Compound & Space group & Case & measured & Theory & Result \\
\hline
Ga4GeSi2As6Se3 & C2 & - & - & r2SCAN & V/N 23.3 A^3/atom \\
ζ-Fe2N-type W2C & - & - & W2C (hexagonal): density 17.15 g/cm³ (X-ray), cohesive energy 8.44 eV per atom (atomization energy from thermochemical data at 298 K) & r2SCAN & ρ_calc 16.89 g/cc; energy relative to competing phases 110 meV/atom; cohesive energy of the solid 7.86 eV/atom; D(EF) 0.45 per eV per atom \\
triclinic Ag3Cd3Ga11Te20 & P1 & - & - & HSE06 & calculated direct gap Eg^dir 0.80 eV \\
orthorhombic Ti4Be2ZnB4 & Cmmm & - & - & anisotropic Eliashberg theory in r2SCAN & r2SCAN superconducting critical temperature from the anisotropic Eliashberg equations 0.0 K \\
ScTiN2 & R-3m & - & - & PBEsol & bulk modulus B0 257 GPa \\
tetragonal Sc4GaS3(001) & I4/mmm & - & - & r2SCAN & E_surf 0.79 J/m^2 \\
In3Se2S2 & R-3m & - & - & r2SCAN+rVV10 & transparency bandwidth above the lowest plasmon energy 0.65 eV; spectral bandwidth of optical hyperbolicity 0.91 eV; chroma 9; L* colour parameter 55; a* -1; CIELAB b* -9 \\
monoclinic CH2ClF(10-2) & P2_1 & - & - & r2SCAN+rVV10 & E_surf 0.15 J/m^2 \\
monoclinic Cs2AgAl3Te6 & C2/c & temperature: 300 & - & r2SCAN & phonon thermal conductivity κph in the direction where it is highest, from the Boltzmann equation with r2SCAN at room temperature 0.59 W/m·K; average lattice thermal conductivity κL at room temperature without isotope scattering (Boltzmann transport equation, r2SCAN) 0.47 W/m·K; τ_4ph⁻¹/τ_tot⁻¹ for heat-carrying modes (r2SCAN-BTE, T = 300 K) 16.5 %; cutoff MFP giving half of the total lattice thermal conductivity at room temperature by the BTE with the r2SCAN meta-GGA 24.8 nm; phononic thermal conductivity κph parallel to the crystallographic a axis at room temperature from the BTE at the r2SCAN level 0.59 W/m·K; b-axis κl at room temperature obtained by solving the BTE with the r²SCAN functional 0.57 W/m·K \\
tetragonal PdRe2O8 & P-4 & - & - & HSE06 & calculated direct gap Eg^dir 3.25 eV \\
monoclinic BeGa2O4 & P2_1/m & compare: mixture & - & RPBE against the same mixture relaxed again & energy above the competing-phase mixture (RPBE) 7 meV/atom \\
ZrTi & Pmma & - & - & PBEsol & ρ0λ 12.5 10⁻¹⁶ Ω m²; product of bulk resistivity and mean free path along the most favourable axis 12.1 10⁻¹⁶ Ω m²; resistivity scaling figure of merit ρ0 × λ (worst axis) 13.2 10⁻¹⁶ Ω m²; spin polarization of the current (negative for minority spin) 0.00 % \\
4H-SiC & P63mc & - & - & a thermal average over PBEsol's bands (fitted to HSE06's) & HSE06 conductivity effective mass of electrons 0.360 m₀ \\
defect-spinel Al2S3 & - & - & - & r2SCAN & r2SCAN high-frequency relative permittivity 5.51 \\
trigonal Ac4Cd3In5 & P3m1 & - & - & PBEsol & formation enthalpy -0.48 eV/atom \\
rhombohedral MgZnTeSe & R3m & - & - & r2SCAN+rVV10 & net magnetization 0.00 Bohr magnetons per atom \\
triclinic Cd3Ga2Ti3O12 & P1 & - & - & r2SCANh & static k value 47.7 \\
Ba6SrYb2Al6O18 & R-3m & - & - & HSE06 & calculated direct gap Eg^dir 1.87 eV \\
cubic spinel CuIn5S8 & - & - & - & r2SCAN & V/N 22.1 A^3/atom \\
tetragonal BaRe4B4 & P4_2/n & - & - & r2SCAN & V/N 13.5 A^3/atom \\
orthorhombic Ni6CrO8 & Cmmm & - & - & r2SCAN+U+rVV10 & largest local moment 2.45 μB; magnetization 0.33 T; FM stabilisation energy against the most favourable competing order -85 meV per magnetic atom \\
cubic Sc3GaN & Pm-3m & - & - & r2SCAN & ρ_calc 4.35 g/cc; energy relative to competing phases -83 meV/atom; cohesive energy of the solid 5.23 eV/atom; D(EF) 0.44 per eV per atom \\
trigonal Ga3S4 & P-3m1 & spin-orbit: if heavy & - & linear response in r2SCAN & total EPC strength 0.93 \\
trigonal YCuZnAsP & P3m1 & - & - & HSE06 & calculated E_gap 0.42 eV \\